Task: estimate the DFT (PBEsol) result for a 2D form of Sn₃GeTeS₃Se₄ (remark: doubtful: the cell and its end members may not have kept one structure).
Answer: mixing energy relative to isostructural Sn₃GeS₄Se₄ and Sn₃GeTe₄Se₄ sheets -1.492 meV per atom